| crystal | case | functional | remark | result |
|---|---|---|---|---|
| Si0.5Ge0.5(100)-2×1 with one H saturating the dangling bond of each dimer atom | etch step (*Ge)2(*SiH)GeH + Cl(g) → (*Ge)2(*SiH)Ge• + HCl(g) (Cl• taking H), 1.22 nm² cell | r2SCAN+rVV10 | one random arrangement of the alloy; without the halogen atom's spin-orbit coupling | ZPE correction to the reaction energy (separated reactants → separated products) -0.02 eV |
| bare monoclinic HfO2(-111) | etch step *Hf + *OH + HBr(g) → *Hf-Br + H2O(g) (HBr turning OH into H2O; once the site has reacted with 1 HBr), 1.31 nm² cell | r2SCAN+rVV10 | other bonds change too | ZPE correction to the reaction energy (separated reactants → separated products) 0.05 eV |
| Nb(110) with 7.3 F per nm² on its terrace | etch step *NbOF + *F → NbOF2(g) (the Nb is an adatom, and takes F from the terrace), 1.23 nm² cell | r2SCAN+rVV10 | the open-shell product is less sure | zero-point correction to the reaction energy to the separated products -0.05 eV |
| hydrogen-terminated silicon (111) with one Si-H bond per top-layer atom | etch step (*Si)Si(OH)3 + H2O(g) → *SiH + Si(OH)4(g) (H2O breaking the last Si-Si back bond; once the site has reacted with 2 H2O), 1.15 nm² cell | r2SCAN+rVV10 | may include the relief of strain in an etched pit | ZPE correction to the reaction energy (separated reactants → separated products) 0.00 eV |